DFT results

We ran PBE+D3(BJ) on a $\mathrm{P_{Se}}$ center (site 2 of 3) in MoTaSSe$_{3}$ [P3m1] (8.33% P substitution) and found that its mean density of states in a window of roughly ±0.4 eV centred on E$_{F}$ is 0.389 states/eV per atom. When a (110) slab of Al$_{2}$CuIr [P4/mmm] (8.4 Å thick layer) is calculated with WC (remark: doubtful: it includes the strain energy of another functional's geometry), the specific surface energy is 1.57 J m-2. When a (010) slab of NiPdGe$_{2}$ [P2$_{1}$/m] (7.0 Å thick layer) is calculated with GGA-PBE, the mean density of states in a window of roughly ±0.2 eV centred on E$_{F}$ is 0.504 states/eV per atom. When Ga$_{5}$AsSb$_{4}$ [Cm] is calculated with r²SCAN, the a-axis lattice constant is 14.16 Å, the lattice constant b is 4.280 Å, the lattice parameter c is 10.46 Å, the crystallographic density D$_{x}$ is 5.488 g/cc, the average nearest-neighbor distance is 2.579 Å and the angle β between the conventional lattice vectors a and c is 119.6 deg. We ran HSE06@PBE on the (100) surface of alpha-MgH2 [P42/mnm] (13.5 Å film) and found that its calculated E$_{g}$ (direct) is 4.812 eV. When a (110) slab of thortveitite-type yttrium pyrosilicate (10.7 Å thick layer) is calculated with GGA-PBEsol, the electron affinity (EA) is 2.10 eV. When a neutral $\mathrm{V_{S}}$ center (site 3 of 4) in ZrHfS$_{4}$ [P$\bar{3}$m1] (36-atom cell, chemical potentials of the pure elements) is calculated with PET-OMat-S+D3(BJ) (machine-learned potential), the formation energy E$_{f}$ is 3.31 eV. We ran GGA-PBEsol on a (100) slab of Cu$_{2}$NbTi [P2/m] (14.4 Å thick layer) and found that its E$_{vac}$ − E$_{F}$ is 3.91 eV.